First-principles data

## BaLaCuS3 (Pnma)
r2SCAN meta-GGA results
E_form: -2.0 eV/atom

## Ga2MgSc2 (P4/mbm)
r2SCAN meta-GGA results
magnetization M: 0.0 μB/atom

## VRaS3 (Cmc21)
time-dependent r²SCAN results
energy of the dominant peak in the electron energy-loss spectrum from time-dependent DFT: 22.6 eV

## Rh5Mg6 (Immm)
r2SCAN meta-GGA results
magnetization M: 0.0 μB/atom

## SrP8 (P-1), (011) surface
r2SCAN meta-GGA results
surface energy per unit area: 0.6 J/m^2

## Sr3Na2I8 (C2/m)
r2SCAN meta-GGA results
average volume per atom: 45 Å³/atom

## Heusler AlTiCo2 (Fm-3m), double counting: fixed, kelvin: 600, wavelength: 365
r²SCAN+DMFT at 600 K with a fixed double counting results
band gap in the paramagnetic state (DMFT optics): 0.0 eV
R(365 nm) from DMFT: 63 %
α(365 nm) from DMFT: 128.3 per μm
optical spectral weight ratio SW_DMFT/SW_band (0.5 eV cutoff): 80 %
DMFT solar absorptance of a flat metal surface: 46 %
light transmittance τv (metal film, thickness 10 nm, DMFT): 19 %

## Ti2ON (P4/mmm)
r²SCAN, from the optical spectrum results
plasma frequency ωp of the free electrons: 6.61 eV

## ScInTe3 (Cmc21)
r²SCAN+rVV10 results
remark: or more
maximum directional electron effective mass: 50 m_e

## MoIn2O6 (P42/mnm)
HSE06 hybrid DFT results
calculated electronic band gap: 2.3 eV

## Bi2GeTe4 (R-3m)
HSE06 hybrid DFT results
calculated smallest direct band-gap energy Eg,dir: 1.03 eV
expt.: band gap 0.19 eV (trigonal)

## pyrite-type MgTe2
r²SCAN+rVV10 results
density: 5.31 g/cm^3
E_compound − E_competing phases: -27 meV/atom
cohesive energy Ec: 2.97 eV/atom

## Ga2SiS (I-42d)
Boltzmann equation in r²SCAN results
off-diagonal share of the lattice thermal conductivity at 300 K from r2SCAN Boltzmann transport: 1.45 %
κph anisotropy ratio (max/min, 300 K, r2SCAN-BTE): 1.04
lowest directional κL at 300 K (r2SCAN, phonon BTE): 12.85 W/m-K
r2SCAN BTE mode-averaged phonon linewidth normalized by frequency at 300 K: 1.46 %
mean κ_lat at T = 300 K obtained by solving the phonon Boltzmann equation with r2SCAN force constants: 13.03 W/m-K
isotropically averaged lattice contribution to the thermal conductivity for a crystallite size of 20 nm at 300 K (DFT, r2SCAN): 2.73 W/m-K

## AlSr2SbO6 (Fm-3m)
r2SCAN meta-GGA results
E_form: -2.8 eV/atom

## jacobsite (Fe2MnO4)
r²SCAN+U results
phonon mean free path at 50% cumulative lattice thermal conductivity at 300 K (BTE, r2SCAN+U): 119.4 nm
r2SCAN+U BTE 4ph share of heat-carrying phonon scattering at T = 300 K: 4.5 %

## V4Ni2O9 (Cc)
HSE06 hybrid DFT results
calculated smallest direct band-gap energy Eg,dir: 1.99 eV
density: 5.23 g/cm^3
E_compound − E_competing phases: 26 meV/atom

## BaSrTi2O6 (I4mm)
HSE06 hybrid DFT results
calculated electronic band gap: 3.4 eV
expt.: Ba0.5Sr0.5TiO3 (alloy, Pm-3m): optical gap 3.96 eV (film)

## Ti6CN2 (P42/mnm)
r²SCAN with the coupling to phonons results
Sommerfeld constant from r2SCAN with any spin-orbit coupling correction included: 13.89 mJ/(mol K²)

## In5AgSe8 (P-42m)
Boltzmann equation in r²SCAN+rVV10 results
off-diagonal share of the lattice thermal conductivity at 300 K from r2SCAN Boltzmann transport: 6.27 %
κph anisotropy ratio (max/min, 300 K, r2SCAN-BTE): 2.60
lowest directional κL at 300 K (r2SCAN, phonon BTE): 0.90 W/m-K
r2SCAN BTE mode-averaged phonon linewidth normalized by frequency at 300 K: 1.98 %
mean κ_lat at T = 300 K obtained by solving the phonon Boltzmann equation with r2SCAN force constants: 1.86 W/m-K

## V3TiLiO10 (Pm), temperature: 300, grain: 50
Boltzmann equation in PET-MAD, on a structure that the potential relaxed and DFT didn't results
direction-averaged κL for 50 nm grains at 300 K from the phonon BTE with an MLIP: 2.19 W/m-K

## CuYTe2 (P2/m)
phonons at Γ and the response to a field (r²SCAN+rVV10) results
relative permittivity εr (static, AMSET input): 17.7
effective PO phonon energy ħω_PO: 20 meV

## C14 Zn2Ti (P63/mmc)
r2SCAN meta-GGA results
width of the photon-energy interval showing hyperbolic behaviour: 0.00 eV
CIE 1976 a,b chroma: 4
lightness index L*: 78
redness (a*): 0.00
yellowness (b*): 4
minimum plasma energy over polarizations: 3.33 eV

## ordered Hf0.5Zr0.5Ru (Fm-3m)
r2SCAN meta-GGA results
density: 11.47 g/cm^3
E_compound − E_competing phases: 2 meV/atom
density of states at the Fermi level: 0.19 per eV per atom

## Ni2Gd2O5 (P4/mmm)
HSE06, on the structure from r²SCAN, of the electrons alone, at long wavelengths results
Δn (HSE06): 0.202
HSE06 refractive index: 2.435